Calculated properties

At the harmonic transition-state theory on optB88-vdW//rev-vdW-DF2 level, Si3H8* → SiH3SiH2SiH2* + H* on Co/Si-terminated CoSi(100) with 0.6 iPr-dad per nm² (1.56 nm² cell, iPr-dad: 1,4-diisopropyl-1,4-diazabutadiene) (remark: the same calculation in rev-vdW-DF2 missed its lab check on clean surfaces' barriers; an adsorbate has partly split; an adsorbed state may be short-lived; it may split as it lands) shows a log10(k1/s⁻¹), forward step, T = 200 °C of 11.2, a log10(k1/s⁻¹), forward step, T = 300 °C of 11.6 and a log10(k1/s⁻¹), forward step, T = 400 °C of 11.9.

According to harmonic transition-state theory on r2SCAN+rVV10//rev-vdW-DF2, the reaction Rh(CH2CHCH2)(CO)2* → Rh(CH2CHCH2)(CO)* + CO* on Al/Rh-terminated RhAl(110) precovered with 7.9 H per nm² (1.01 nm² cell) (remark: the same calculation in rev-vdW-DF2 missed its lab check on clean surfaces' barriers; may be too fast, as any rise to the separated fragments isn't counted) has a log10(k1/s⁻¹), forward step, T = 200 °C of 8.3, a log10(k1/s⁻¹), forward step, T = 300 °C of 9.1, a log10(k1/s⁻¹), forward step, T = 400 °C of 9.7 and a log₁₀ of the reaction probability per gas-surface collision at 300 °C, without blocking by the layer of 0.0.

At the harmonic transition-state theory on rev-vdW-DF2 level, CHCC(a) → CCC(a) + H(a) on RuAl(110)-Al/Ru (remark: this method missed its lab check on barriers) shows a log10(k1/s⁻¹), forward step, T = 200 °C of 4.9, a log10(k1/s⁻¹), forward step, T = 300 °C of 6.4, a log10(k1/s⁻¹), forward step, T = 400 °C of 7.4 and a log10 of the reverse rate coefficient in s⁻¹ per surface site at 300 °C, for unit coverages of the reacting species of 6.9.

According to harmonic transition-state theory on r2SCAN+rVV10//rev-vdW-DF2, the reaction Rh(Me-amd)(CO)2* → Rh(Me-amd)(CO)* + CO* on Rh(111) precovered with 1.9 Me-amd per nm² (1.57 nm² cell, Me-amd: N,N'-dimethylacetamidinate) (remark: the same calculation in rev-vdW-DF2 missed its lab check on clean surfaces' barriers; the slab's lower magnetic state isn't used; may be too fast, as any rise to the separated fragments isn't counted) has a log10(k1/s⁻¹), forward step, T = 200 °C of 8.4, a log10(k1/s⁻¹), forward step, T = 300 °C of 9.5, a log10(k1/s⁻¹), forward step, T = 400 °C of 10.2 and a log₁₀ of the reaction probability per gas-surface collision at 300 °C, without blocking by the layer of 0.0.

According to harmonic transition-state theory on optB88-vdW//rev-vdW-DF2, the dissociation of adsorbed IrCl3 into adsorbed IrCl2 and Cl on O-precovered Ir(111) (9.7 O atoms per nm²) (1.03 nm² cell) (remark: the same calculation in rev-vdW-DF2 missed its lab check on clean surfaces' barriers; the layer rearranges into a higher form than its reference, and a lower one may exist; the search may have missed a lower arrangement of the layer; may be too fast, as any rise to the separated fragments isn't counted) has a log10(k1/s⁻¹), forward step, T = 200 °C of 8.5, a log10(k1/s⁻¹), forward step, T = 300 °C of 9.4, a log10(k1/s⁻¹), forward step, T = 400 °C of 10.0 and a log₁₀ of the reaction probability per gas-surface collision at 300 °C, without blocking by the layer of 0.0.

At the harmonic transition-state theory on rev-vdW-DF2 level, the reaction Ti(CH3CH(CH3)O)(CH3C(CH3)O)* → Ti(CH3CH(CH3)O)* + CH3C(CH3)O* on Si/Ti-terminated Ti5Si3(0001) (remark: this method missed its lab check on barriers; the program warned about an electronic state; the saddle has no imaginary mode on a rigid slab) shows a log10(k1/s⁻¹), forward step, T = 200 °C of 7.3, a log10(k1/s⁻¹), forward step, T = 300 °C of 8.2, a log10(k1/s⁻¹), forward step, T = 400 °C of 8.8 and a log10 of the reverse rate coefficient in s⁻¹ per surface site at 300 °C, for unit coverages of the reacting species of 9.3.

At the harmonic transition-state theory on rev-vdW-DF2 level, the reaction Ni(CH2CHCH2)(Cp)* + H* → Ni(Cp)* + CH3CHCH2* on Ni/Si-terminated NiSi(111) precovered with 2.6 H per nm² (1.16 nm² cell) (remark: this method missed its lab check on clean surfaces' barriers; the layer rearranges into a higher form than its reference, and a lower one may exist; the path may rise further; only an estimate, as no saddle converged; may be too fast, as any rise to the separated fragments isn't counted) shows a 200 °C forward rate constant per site at unit coverages, log10(k/s⁻¹) of 5.9, a 300 °C forward rate constant per site at unit coverages, log10(k/s⁻¹) of 7.0 and a 400 °C forward rate constant per site at unit coverages, log10(k/s⁻¹) of 7.8.

At the harmonic transition-state theory on RPBE//rev-vdW-DF2 level, Al(C2H5)I2* dissociating to AlI2* + C2H5* on Al/Cu-terminated θ-CuAl2 (101) shows a log10(k1/s⁻¹), forward step, T = 200 °C of 3.9, a log10(k1/s⁻¹), forward step, T = 300 °C of 5.3, a log10(k1/s⁻¹), forward step, T = 400 °C of 6.2, a log10 of the reverse rate coefficient in s⁻¹ per surface site at 300 °C, for unit coverages of the reacting species of 7.1 and a reactive sticking coefficient at 300 °C (log10) of -6.0.

According to harmonic transition-state theory on rev-vdW-DF2, the reaction MoCp(CO)2(NO)* → MoCp(CO)2* + NO* on Mo(321) precovered with 10.8 H per nm² (1.67 nm² cell) (remark: this method missed its lab check on clean surfaces' barriers; an adsorbed state may be short-lived; a lower path, on which other bonds change too, may exist; may be too fast, as any rise to the separated fragments isn't counted) has a log10(k1/s⁻¹), forward step, T = 200 °C of 4.1, a log10(k1/s⁻¹), forward step, T = 300 °C of 5.7 and a log10(k1/s⁻¹), forward step, T = 400 °C of 6.8.

At the harmonic transition-state theory on r2SCAN+rVV10//rev-vdW-DF2 level, the elementary step AlI3* + NiCl2* → AlClI3* + NiCl* on Al-terminated Ni2Al3(10-11) (remark: the same calculation in rev-vdW-DF2 missed its lab check on barriers; further bonds break past the saddle) shows a 200 °C forward rate constant per site at unit coverages, log10(k/s⁻¹) of -1.2, a 300 °C forward rate constant per site at unit coverages, log10(k/s⁻¹) of 1.2 and a 400 °C forward rate constant per site at unit coverages, log10(k/s⁻¹) of 2.9.

According to harmonic transition-state theory on RPBE//rev-vdW-DF2, SiCl4* → SiCl3* + Cl* on Si-terminated tetragonal MoSi2(112) with 8.1 Cl/nm² preadsorbed (1.24 nm² cell) (remark: the surface itself rearranges; the layer has a lower arrangement that the search missed; the saddle has no imaginary mode on a rigid slab; the layer rearranges into a higher form than its reference, and a lower one may exist; may include a further rebuilding of the surface; the saddle is mainly another motion than the bond's breaking; may be too fast, as any rise to the separated fragments isn't counted; the reactant is unbound in this method, so this means little) has a log10(k1/s⁻¹), forward step, T = 200 °C of -27.4, a log10(k1/s⁻¹), forward step, T = 300 °C of -20.5 and a log10(k1/s⁻¹), forward step, T = 400 °C of -15.7.

At the harmonic transition-state theory on optB88-vdW//rev-vdW-DF2 level, the reaction Co(cyclo[CCHCHCHCH])(CO)2* → Co(CO)2* + cyclo[CCHCHCHCH]* on Co/Si-terminated CoSi2(110) (remark: the same calculation in rev-vdW-DF2 missed its lab check on barriers) shows a log10(k1/s⁻¹), forward step, T = 200 °C of 6.4, a log10(k1/s⁻¹), forward step, T = 300 °C of 7.8, a log10(k1/s⁻¹), forward step, T = 400 °C of 8.8 and a log10 of the reverse rate coefficient in s⁻¹ per surface site at 300 °C, for unit coverages of the reacting species of 8.4.